First-principles data

Within PBE, the PtCu4 (0 0 1) surface (space group Immm, orthorhombic) (6.5 Å thick) is found to have a density of states within about 0.2 eV of the Fermi level of 0.431 states/eV per atom.